Simulation summary

Pd_1 on clean TiC(100) | transition-state theory on rev-vdW-DF2 with r2SCAN+rVV10's prefactor (remark: the same calculation in r2SCAN+rVV10 missed its lab check on barriers) | rate per path of hopping in the easiest direction (25 °C) 4e+07 s⁻¹ | rate per path of hopping in the easiest direction (100 °C) 2.7e+08 s⁻¹ | rate per path of hopping in the easiest direction (250 °C) 2.4e+09 s⁻¹ | rate per path of hopping in the easiest direction (400 °C) 7.9e+09 s⁻¹